First-principles data

When the (010) surface of Fe2GaN3 (Imm2) (18.9 Å film) is calculated with PET-OMat-S (machine-learned potential), the surface formation energy is 1.5 J/m^2.
We ran DFT (r2SCAN) on the Ga2In3P5(100) surface (I-4m2, #119) (4.1 Å slab) (remark: doubtful: it includes the strain energy of another functional's geometry) and found that its surface formation energy is 0.6 J/m^2.
We ran PET-OMAD-S (machine-learned potential) on the (100) surface of Hf2TaC3 (C2/m) (13.6 Å film) and found that its surface formation energy is 1.9 J/m^2.
We ran PET-MAD-S 1.6 (machine-learned potential) on the HgCdS2(11-20) surface (P3m1, #156) (6.2 Å slab) and found that its surface formation energy is 0.3 J/m^2.